GFN1-xTB (tight binding) gives trigonal Ga$_{5}$InP$_{6}$ in P3m1 a VRH shear modulus G of 35.06 GPa, a Young's modulus (Voigt–Reuss–Hill average) of 90.32 GPa, a single-crystal elastic constant C11 of 120.4 GPa, a single-crystal elastic constant C12 of 49.95 GPa, a single-crystal elastic constant C13 of 40.02 GPa and a single-crystal elastic constant C33 of 138.2 GPa.